Computed values

When cubic Laves phase NbCo2 is calculated with DFT (r2SCAN), the EFG V_zz (Nb) is 0.00 ×10²¹ V/m², the EFG V_zz (Co) is -3.80 ×10²¹ V/m², the quadrupole asymmetry parameter for cobalt is 0.00, the Co NQCC (absolute value) is 38.6 MHz and the position of the highest-frequency peak in the cobalt NQR spectrum is 8.27 MHz.